Calculated properties

According to r²SCAN, the v_O–F_O center in monoclinic hafnium oxide (space group P21/c) (4-fold Hf-coordinated O site (mean distance 2.20 Å) and 3-fold Hf-coordinated O site (mean distance 2.08 Å), total magnetic moment 1 μB for q = 0 and 0 μB for q = -1) (remark: the host also self-traps holes; such energies were too low in their lab check) has a vertical optical emission energy, defect to valence band, charge -1 before capture of 3.93 eV.